Ni2PdZn8 [Cmmm] / DFT (r2SCAN) / R at λ = 450 nm: 50 % / R at λ = 550 nm: 52 % / R at λ = 633 nm: 66 % / R at λ = 650 nm: 68 %
Sc2Ru5GaSi2 [P4/mbm] / DFT (r2SCAN) / R at λ = 450 nm: 48 % / R at λ = 550 nm: 45 % / R at λ = 633 nm: 44 % / R at λ = 650 nm: 43 %
MnRh3In2 [P-3m1] / DFT (r2SCAN) / R at λ = 450 nm: 46 % / R at λ = 550 nm: 50 % / R at λ = 633 nm: 52 % / R at λ = 650 nm: 52 %
YZrW4 [F-43m] / DFT (r2SCAN) / R at λ = 450 nm: 61 % / R at λ = 550 nm: 62 % / R at λ = 633 nm: 59 % / R at λ = 650 nm: 59 %
TiPdSn [P63/mmc] / DFT (r2SCAN) / R at λ = 450 nm: 43 % / R at λ = 550 nm: 50 % / R at λ = 633 nm: 50 % / R at λ = 650 nm: 50 %
CaU3P4 [Cmmm] / DFT (r2SCAN) / R at λ = 450 nm: 35 % / R at λ = 550 nm: 33 % / R at λ = 633 nm: 32 % / R at λ = 650 nm: 33 %
LaY2MgO [P4/mmm] / DFT (r2SCAN) / R at λ = 450 nm: 57 % / R at λ = 550 nm: 63 % / R at λ = 633 nm: 54 % / R at λ = 650 nm: 53 %
BaAu4Al4 [I4/m] / DFT (r2SCAN) / R at λ = 450 nm: 60 % / R at λ = 550 nm: 59 % / R at λ = 633 nm: 61 % / R at λ = 650 nm: 61 %
LaSc2Pt2 [I4/mmm] / DFT (r2SCAN) / R at λ = 450 nm: 36 % / R at λ = 550 nm: 53 % / R at λ = 633 nm: 54 % / R at λ = 650 nm: 56 %
Ir4PtIn5 [P4/mmm] / DFT (r2SCAN) / R at λ = 450 nm: 43 % / R at λ = 550 nm: 46 % / R at λ = 633 nm: 52 % / R at λ = 650 nm: 53 %
La3RhPt2In3 [P-62m] / DFT (r2SCAN) / R at λ = 450 nm: 45 % / R at λ = 550 nm: 44 % / R at λ = 633 nm: 54 % / R at λ = 650 nm: 54 %
Hf5Ge3B [P6_3/mcm] / DFT (r2SCAN) / R at λ = 450 nm: 50 % / R at λ = 550 nm: 48 % / R at λ = 633 nm: 44 % / R at λ = 650 nm: 44 %
YbCu2Ge2 [I4/mmm] / DFT (r2SCAN) / R at λ = 450 nm: 40 % / R at λ = 550 nm: 45 % / R at λ = 633 nm: 44 % / R at λ = 650 nm: 44 %
La2MgNi3Ge4 [P-4m2] / DFT (r2SCAN) / R at λ = 450 nm: 42 % / R at λ = 550 nm: 44 % / R at λ = 633 nm: 44 % / R at λ = 650 nm: 44 %
Sr2CuZn4Ga3 [P-4m2] / DFT (r2SCAN) / R at λ = 450 nm: 54 % / R at λ = 550 nm: 64 % / R at λ = 633 nm: 61 % / R at λ = 650 nm: 61 %
Hf2ZrTiN4 [P2/m] / DFT (r2SCAN) / R at λ = 450 nm: 66 % / R at λ = 550 nm: 81 % / R at λ = 633 nm: 87 % / R at λ = 650 nm: 87 %
RuPd2Pt2 [R-3m] / DFT (r2SCAN) / R at λ = 450 nm: 72 % / R at λ = 550 nm: 75 % / R at λ = 633 nm: 79 % / R at λ = 650 nm: 79 %
Mg2Ir5GaB2 [P4/mbm] / DFT (r2SCAN) / R at λ = 450 nm: 46 % / R at λ = 550 nm: 43 % / R at λ = 633 nm: 45 % / R at λ = 650 nm: 45 %
MgPd2CuH [P4/mmm] / DFT (r2SCAN) / R at λ = 450 nm: 61 % / R at λ = 550 nm: 64 % / R at λ = 633 nm: 61 % / R at λ = 650 nm: 62 %
TaTe2 [C2/m] / r2SCAN+rVV10 / R at λ = 450 nm: 39 % / R at λ = 550 nm: 38 % / R at λ = 633 nm: 37 % / R at λ = 650 nm: 37 %
RhAg7 [Fm-3m] / DFT (r2SCAN) / R at λ = 450 nm: 72 % / R at λ = 550 nm: 77 % / R at λ = 633 nm: 76 % / R at λ = 650 nm: 76 %
Mg3AgZn [Pmmn] / DFT (r2SCAN) / R at λ = 450 nm: 80 % / R at λ = 550 nm: 81 % / R at λ = 633 nm: 79 % / R at λ = 650 nm: 79 %
Y2ZrAg [P4/mmm] / DFT (r2SCAN) / R at λ = 450 nm: 54 % / R at λ = 550 nm: 57 % / R at λ = 633 nm: 60 % / R at λ = 650 nm: 60 %
YZnAl4 [Cmcm] / DFT (r2SCAN) / R at λ = 450 nm: 67 % / R at λ = 550 nm: 66 % / R at λ = 633 nm: 65 % / R at λ = 650 nm: 65 %